First-principles data

r2SCAN predicts that Ba2CaCu2Tl2O8 (space group I4/mmm) (at 16 GPa) has a calculated band gap of 0.00 eV.
r²SCAN+D3(BJ) predicts that C2F3N (space group Cmc2_1) (at a pressure of 3 GPa) has a calculated band gap of 7.43 eV.
v2-sregTM gives C5H12Se4 (space group I-4) a calculated band gap of 3.63 eV.
vdW-DF-cx gives intermetallic ScAl2Ga6 (space group P6/mmm) a calculated band gap of 0.00 eV.
LDA predicts that intermetallic Cu3IrCd8 (space group Pm-3m) (keeping the Cu3IrIn8 lattice) has a calculated band gap of 0.00 eV.
HSE06 gives Ti3IrPt2Si3 (space group P3m1) a calculated band gap of 0.00 eV.
HSE06 predicts that the hafnium silver zinc fluoride Hf2Ag2ZnF14 (space group C2/m) (at a pressure of 5 GPa) has a calculated band gap of 0.98 eV.
PBEsol+DMFT gives NbSnS2Se2 (space group P-3m1) (-0.5% biaxial strain in the (0001) plane) a calculated band gap of 0.00 eV.